the gas-phase insertion ScCl3 + GeH2 → Sc(GeH2Cl)Cl2; ωB97X-D3(BJ) (remark: the bond is only partly broken in the product); Sc Hirshfeld charge (product): 0.48 e; Ge Hirshfeld charge (product): 0.19 e